Calculated properties

At the r2SCAN+rVV10//rev-vdW-DF2 level, Ta(NH)I$_{3}$_ads → Ta(HI)NI$_{2}$_ads on TaN(10$\bar{1}$1) (ε phase, N surface termination) (remark: this method puts whole depositions too far uphill; a pose with a barely broken bond is lower) shows a reaction energy with each species adsorbed separately of 0.61 eV.

At the PBEsol on HSE06 geometries level, Al on Hf's site next to Si on Hf's site in HfO2 in Pca21 (charge 0, spin 1/2, about C1 symmetry, nucleus: Hf with 7 O at 2.05 to 2.41 Å, 2.41 Å from the atom with the most spin) (remark: a lower, rearranged state exists; the electron may be partly the host's own) shows a spin density integrated over the atom's Voronoi cell of -0.005 electrons.

At the DD-r2SCAN level, the Be$_{B}$-H$_{i}$ associate in zinc-blende boron arsenide (most favourable atomic arrangement for each defect charge) (remark: the pair may not be bound; not checked against measurements) shows an ε(0/2-) − E$_{v}$ of 1.49 eV, a shift per unit pressure of the (0/-2) defect level measured from the valence band edge, E$_{T}$ − E$_{V}$ of 8 meV/GPa and a d[E$_{C}$ − ε(0/-2)]/dP of -14 meV/GPa.

At the rev-vdW-DF2 level, Re cluster with 4 atoms on a free-standing MoS$_{2}$ single layer containing V_S at one in 16 top S sites (most stable cluster geometry obtained, surface reaction not included) (remark: the same calculation in r2SCAN+rVV10 missed its lab check; rests on an intact structure that is metastable against reacting with the surface) shows a formation energy per atom relative to the bulk metal of 2.59 eV and a binding energy per atom relative to free atoms (positive = bound) of 5.49 eV.